With PW6B95-D3(BJ)//ωB97X-D3(BJ), we obtain for the formation of RhH(Me-amd)(OH)(CO) from Rh(Me-amd)(CO) and H$_{2}$O by gas-phase oxidative addition (Me-amd: N,N'-dimethylacetamidinate) (remark: the same calculation in ωB97M-V missed its lab check on activation energies) an activation enthalpy at 298 K (from separated reactants, singlet path) of 23.2 kJ/mol.
With r²SCAN+rVV10, we obtain for a shorted capacitor of tetragonal (P4mm) PbTiO3 (001) between Ir(001) electrodes (17 cation planes thick, ending in TiO2, fcc Ir strained to fit the film, abrupt single-domain model) (remark: this method missed its lab check; carriers spilled into the film in r2SCAN+rVV10, so barriers and fields reflect a pinned band edge, not the interface; includes any change in the interface's bonding) a change in the electron barrier on polarization switching (pointing away from the electrode minus toward it) of 0.89 eV, a change in the electron barrier on polarization switching (pointing away from the electrode minus toward it, scaled to a thick film) of 1.08 eV and an effective screening length of 0.052 Å.
With B2GP-PLYP-D3(BJ)//ωB97X-D3(BJ), we obtain for the gas-phase dissociative electron attachment e⁻ + NbMe5 → NbMe4 + CH3⁻ (remark: not checked against measurements) a thermochemical threshold energy at 0 K of 2.00 eV.
Calculations on O-deficient t-Hf$_{0.25}$Zr$_{0.75}$O$_{2}$ (P42/nmc) with 1.56% of O sites vacant and uncompensated (fully relaxed Zr$_{24}$Hf$_{8}$O$_{63}$ supercell, one special quasi-random structure) with hybrid DFT (HSE06) (remark: not checked against measurements) yield a shortest edge of the pseudocubic cell of 5.068 Å, a middle edge of the pseudocubic cell of 5.068 Å and a longest edge of the pseudocubic cell of 5.192 Å.